Computed values

At the PBEsol level, polar orthorhombic HfO₂ (space group 29) with cation-site La at 6.25% and compensating O vacancies on 1.56% of the O sublattice (on a (111) polar-phase template at +1% epitaxial strain, in its own energetically favored orientation, one Hf₃₀La₂O₆₃ quasirandom configuration) (remark: not checked against measurements) shows a relative energy with respect to the ferroelectric Pca2_1 film of 0.0 meV per formula unit.

At the r2SCAN+rVV10 level, Al-doped tetragonal (P42/nmc) ZrO₂ with Al on 12.5% of cation sites and compensating vacancies on 3.12% of O sites (on a (001) polar-phase template at -2% epitaxial strain, in its own energetically favored orientation, one Zr₂₈Al₄O₆₂ quasirandom configuration) (remark: this method missed its lab check; the polar phase is strongly distorted; the tetragonal cell is distorted, and is tetragonal only on average) shows a relative energy with respect to the ferroelectric Pca2_1 film of -33.9 meV per formula unit.

According to HSE06 on r2SCAN+rVV10 geometries, antipolar orthorhombic (Pbca) HfO2 with Ce on 6.25% of the cation sites (clamped to the polar phase's (001) plane at +1% biaxial strain, in its own lowest orientation, one quasi-random Hf30Ce2O64 cell) (remark: not checked against measurements) has a relative energy with respect to the ferroelectric Pca2_1 film of -8.1 meV per formula unit.

At the LDA level, Ce-doped tetragonal ZrO₂ (P42/nmc) with 6.25% of the cation sites substituted (on a (001) polar-phase template at +2% epitaxial strain, in its own energetically favored orientation, one Zr₃₀Ce₂O₆₄ quasirandom configuration) (remark: the same calculation in r2SCAN+rVV10 missed its lab check; the tetragonal cell is distorted, and is tetragonal only on average) shows a relative energy with respect to the ferroelectric Pca2_1 film of -12.3 meV per formula unit.

According to HSE06 on r2SCAN+rVV10 geometries, polar orthorhombic HfO₂ (space group 29) with cation-site La at 12.5% and compensating O vacancies on 3.12% of the O sublattice (on a (001) polar-phase template at +2% epitaxial strain, in its own energetically favored orientation, one Hf₂₈La₄O₆₂ quasirandom configuration) (remark: not checked against measurements; the polar phase is strongly distorted) has a relative energy with respect to the ferroelectric Pca2_1 film of -9.9 meV per formula unit.

According to HSE06 on r2SCAN+rVV10 geometries, monoclinic (P21/c) HfO2 with Gd on 6.25% of the cation sites and compensating vacancies on 1.56% of the O sites (clamped to the polar phase's (001) plane at +2% biaxial strain, in its own lowest orientation, one quasi-random Hf30Gd2O63 cell) (remark: not checked against measurements) has a relative energy with respect to the ferroelectric Pca2_1 film of -82.1 meV per formula unit.

According to PBEsol, Al,Nb-codoped polar orthorhombic HfO₂ (Pca2₁) with 6.25% Al and 6.25% Nb on the cation sites (on a (001) polar-phase template at -2% epitaxial strain, in its own energetically favored orientation, one Hf₂₈Al₂Nb₂O₆₄ quasirandom configuration) (remark: not checked against measurements) has a relative energy with respect to the ferroelectric Pca2_1 film of -14.3 meV per formula unit.

According to HSE06 on r2SCAN+rVV10 geometries, polar orthorhombic ZrO₂ (space group 29) with cation-site Zn at 3.12% and compensating O vacancies on 1.56% of the O sublattice (on a (111) polar-phase template at +2% epitaxial strain, in its own energetically favored orientation, one Zr₃₁ZnO₆₃ quasirandom configuration) (remark: not checked against measurements) has a relative energy with respect to the ferroelectric Pca2_1 film of 0.0 meV per formula unit.

According to HSE06 on r2SCAN+rVV10 geometries, Be-doped antipolar orthorhombic Pbca Hf₀.₅Zr₀.₅O₂ with 3.12% Be on the cation sites and 1.56% charge-compensating O vacancies on the O sites (on a (111) polar-phase template at +2% epitaxial strain, in its own energetically favored orientation, one Zr₁₆Hf₁₅BeO₆₃ quasirandom configuration) (remark: not checked against measurements) has a relative energy with respect to the ferroelectric Pca2_1 film of 16.7 meV per formula unit.

At the HSE06 on r2SCAN+rVV10 geometries level, polar orthorhombic (Pca21) HfO2 with Y on 6.25% of the cation sites and compensating vacancies on 1.56% of the O sites (clamped to the polar phase's (111) plane at +3% biaxial strain, in its own lowest orientation, one quasi-random Hf30Y2O63 cell) (remark: not checked against measurements) shows a relative energy with respect to the ferroelectric Pca2_1 film of 0.0 meV per formula unit.

At the r2SCAN+rVV10 level, Pca2₁ Hf₀.₅Zr₀.₅O₂ with 12.5% Ti on the cation sites (on a (001) polar-phase template at -2% epitaxial strain, in its own energetically favored orientation, one Hf₁₄Zr₁₄Ti₄O₆₄ quasirandom configuration) (remark: not checked against measurements) shows a relative energy with respect to the ferroelectric Pca2_1 film of -17.1 meV per formula unit.

At the HSE06 on r2SCAN+rVV10 geometries level, polar orthorhombic (Pca21) HfO2 with Sn on 6.25% of the cation sites (clamped to the polar phase's (111) plane at +2% biaxial strain, in its own lowest orientation, one quasi-random Hf30Sn2O64 cell) (remark: not checked against measurements) shows a relative energy with respect to the ferroelectric Pca2_1 film of 0.0 meV per formula unit.

According to r2SCAN, polar orthorhombic ZrO₂ (space group 29) with cation-site In at 6.25% and compensating O vacancies on 1.56% of the O sublattice (on a (001) polar-phase template at -2% epitaxial strain, in its own energetically favored orientation, one Zr₃₀In₂O₆₃ quasirandom configuration) (remark: not checked against measurements) has a relative energy with respect to the ferroelectric Pca2_1 film of -23.2 meV per formula unit.

At the LDA level, tetragonal (P42/nmc) Hf0.5Zr0.5O2 with Ga on 12.5% of the cation sites and compensating vacancies on 3.12% of the O sites (clamped to the polar phase's (111) plane at +2% biaxial strain, in its own lowest orientation, one quasi-random Hf14Zr14Ga4O62 cell) (remark: the same calculation in r2SCAN+rVV10 missed its lab check; the polar phase is strongly distorted; the tetragonal cell is distorted, and is tetragonal only on average) shows a relative energy with respect to the ferroelectric Pca2_1 film of -32.9 meV per formula unit.

According to LDA, Nd-doped antipolar orthorhombic Pbca HfO₂ with 6.25% Nd on the cation sites and 1.56% charge-compensating O vacancies on the O sites (on a (001) polar-phase template at 0% epitaxial strain, in its own energetically favored orientation, one Hf₃₀Nd₂O₆₃ quasirandom configuration) (remark: not checked against measurements) has a relative energy with respect to the ferroelectric Pca2_1 film of -10.5 meV per formula unit.

At the r2SCAN+rVV10 level, polar orthorhombic HfO₂ (space group 29) with cation-site Sc at 12.5% and compensating O vacancies on 3.12% of the O sublattice (on a (001) polar-phase template at 0% epitaxial strain, in its own energetically favored orientation, one Hf₂₈Sc₄O₆₂ quasirandom configuration) (remark: not checked against measurements) shows a relative energy with respect to the ferroelectric Pca2_1 film of 0.0 meV per formula unit.

At the LDA level, polar orthorhombic Hf₀.₅Zr₀.₅O₂ (space group 29) with cation-site Mg at 6.25% and compensating O vacancies on 3.12% of the O sublattice (on a (111) polar-phase template at -2% epitaxial strain, in its own energetically favored orientation, one Hf₁₅Zr₁₅Mg₂O₆₂ quasirandom configuration) (remark: not checked against measurements) shows a relative energy with respect to the ferroelectric Pca2_1 film of 0.0 meV per formula unit.

At the HSE06 on r2SCAN+rVV10 geometries level, monoclinic (P21/c) ZrO2 with Ti on 12.5% of the cation sites (clamped to the polar phase's (001) plane at -2% biaxial strain, in its own lowest orientation, one quasi-random Zr28Ti4O64 cell) (remark: not checked against measurements) shows a relative energy with respect to the ferroelectric Pca2_1 film of -56.4 meV per formula unit.

According to r2SCAN+rVV10, polar orthorhombic HfO₂ (space group 29) with cation-site Sr at 3.12% and compensating O vacancies on 1.56% of the O sublattice (on a (001) polar-phase template at +2% epitaxial strain, in its own energetically favored orientation, one Hf₃₁SrO₆₃ quasirandom configuration) (remark: not checked against measurements) has a relative energy with respect to the ferroelectric Pca2_1 film of -16.1 meV per formula unit.

At the HSE06 on r2SCAN+rVV10 geometries level, polar orthorhombic ZrO₂ (Pca2₁) with N on 3.12% of anion sites, charge-compensated by vacancies on 1.56% of O sites (sharing the in-plane lattice of the polar phase's (111) film at +2% biaxial strain, in the orientation where its own energy is lowest, Zr₃₂O₆₁N₂ computational cell) (remark: not checked against measurements) shows a relative energy with respect to the ferroelectric Pca2_1 film of 0.0 meV per formula unit.

According to r2SCAN+rVV10, tetragonal (P42/nmc) ZrO2 with Er on 6.25% of the cation sites and compensating vacancies on 1.56% of the O sites (clamped to the polar phase's (001) plane at +2% biaxial strain, in its own lowest orientation, one quasi-random Zr30Er2O63 cell) (remark: this method missed its lab check; the tetragonal cell is distorted, and is tetragonal only on average) has a relative energy with respect to the ferroelectric Pca2_1 film of 10.4 meV per formula unit.

At the PBEsol level, polar orthorhombic ZrO₂ (space group 29) with cation-site Ba at 6.25% and compensating O vacancies on 3.12% of the O sublattice (on a (001) polar-phase template at 0% epitaxial strain, in its own energetically favored orientation, one Zr₃₀Ba₂O₆₂ quasirandom configuration) (remark: not checked against measurements) shows a relative energy with respect to the ferroelectric Pca2_1 film of 0.0 meV per formula unit.

According to r2SCAN+rVV10, polar orthorhombic Hf₀.₅Zr₀.₅O₂ (space group 29) with cation-site Al at 12.5% and compensating O vacancies on 3.12% of the O sublattice (on a (111) polar-phase template at 0% epitaxial strain, in its own energetically favored orientation, one Hf₁₄Zr₁₄Al₄O₆₂ quasirandom configuration) (remark: not checked against measurements; the polar phase is strongly distorted; a more distorted form of the stress-free polar phase is lower; the best-oriented polar phase is strongly distorted) has a relative energy with respect to the ferroelectric Pca2_1 film of 0.0 meV per formula unit.

According to r2SCAN, defective monoclinic Hf₀.₅Zr₀.₅O₂ (P21/c) containing non-charge-compensated O vacancies, 1.56% of O sites (on a (111) polar-phase template at 0% epitaxial strain, in its own energetically favored orientation, one Hf₁₆Zr₁₆O₆₃ quasirandom configuration) (remark: not checked against measurements; the monoclinic phase is strongly distorted) has a relative energy with respect to the ferroelectric Pca2_1 film of 31.8 meV per formula unit.

According to LDA, La/Nb co-doped tetragonal ZrO₂ (P42/nmc) with 6.25% La and 6.25% Nb on the cation sites (on a (001) polar-phase template at 0% epitaxial strain, in its own energetically favored orientation, one Zr₂₈La₂Nb₂O₆₄ quasirandom configuration) (remark: the same calculation in r2SCAN+rVV10 missed its lab check) has a relative energy with respect to the ferroelectric Pca2_1 film of -0.3 meV per formula unit.

According to r2SCAN+rVV10, polar orthorhombic Hf₀.₅Zr₀.₅O₂ (space group 29) with cation-site Ca at 6.25% and compensating O vacancies on 3.12% of the O sublattice (on a (001) polar-phase template at -2% epitaxial strain, in its own energetically favored orientation, one Hf₁₅Zr₁₅Ca₂O₆₂ quasirandom configuration) (remark: not checked against measurements) has a relative energy with respect to the ferroelectric Pca2_1 film of -25.1 meV per formula unit.

At the PBEsol level, P21/c-Hf₀.₅Zr₀.₅O₂ (on a (101) polar-phase template at -1% epitaxial strain, in its own energetically favored orientation, one Hf₁₆Zr₁₆O₆₄ quasirandom configuration) (remark: not checked against measurements; the monoclinic phase is strongly distorted) shows a relative energy with respect to the ferroelectric Pca2_1 film of 48.7 meV per formula unit.

At the r2SCAN level, ZrO₂:La,Ta (6.25 and 6.25 cat%, respectively) in the monoclinic P21/c phase (on a (001) polar-phase template at 0% epitaxial strain, in its own energetically favored orientation, one Zr₂₈La₂Ta₂O₆₄ quasirandom configuration) (remark: not checked against measurements) shows a relative energy with respect to the ferroelectric Pca2_1 film of -25.3 meV per formula unit.

At the PBEsol level, antipolar orthorhombic (Pbca) HfO2 with Ti on 12.5% of the cation sites (clamped to the polar phase's (001) plane at -2% biaxial strain, in its own lowest orientation, one quasi-random Hf28Ti4O64 cell) (remark: not checked against measurements) shows a relative energy with respect to the ferroelectric Pca2_1 film of -36.9 meV per formula unit.

According to PBEsol, Y-doped tetragonal (P42/nmc) Hf₀.₅Zr₀.₅O₂ with Y on 12.5% of cation sites and compensating vacancies on 3.12% of O sites (on a (111) polar-phase template at -2% epitaxial strain, in its own energetically favored orientation, one Hf₁₄Zr₁₄Y₄O₆₂ quasirandom configuration) (remark: the same calculation in r2SCAN+rVV10 missed its lab check) has a relative energy with respect to the ferroelectric Pca2_1 film of -24.0 meV per formula unit.

At the r2SCAN level, monoclinic (P21/c) Hf0.5Zr0.5O2 with Ba on 3.12% of the cation sites and compensating vacancies on 1.56% of the O sites (clamped to the polar phase's (111) plane at 0% biaxial strain, in its own lowest orientation, one quasi-random Zr16Hf15BaO63 cell) (remark: not checked against measurements; the monoclinic phase is strongly distorted) shows a relative energy with respect to the ferroelectric Pca2_1 film of 50.0 meV per formula unit.